Calculated properties

the gas-phase protolysis RhF6 + PH3 → Rh(PH2)F5 + HF was studied in ωB97X-D3(BJ), where its first reactant's reacting Rh–F bond length equals 1.81 Å, its Rh-F Mayer BO (reacting bond, reactant 1) equals 0.90, its Hirshfeld charge of Rh in the first reactant equals 1.05 e, its H–P bond length (reacting bond, second reactant) equals 1.42 Å and its BO_Mayer(H–P) of the reacting bond in reactant 2 equals 0.98.

Within ωB97X-D3(BJ), an intermediate of the gas-phase protolysis RhF6 + CH3SH → Rh(CH3S)F5 + HF (quartet, whose only reacting bonds are the old Rh-F and the new H-F) is found to have a Rh–F separation for the bond that undergoes scission in the reaction of 2.12 Å, a Rh-F Mayer bond order (bond broken by the reaction) of 0.37, a H–S separation for the bond that undergoes scission in the reaction of 4.82 Å, a H-S Mayer bond order (bond broken by the reaction) of 0.00, a Rh-S internuclear distance for the bond formed in going from reactants to products of 3.34 Å and a Mayer bond order of the new Rh–S bond made by the reaction of 0.02.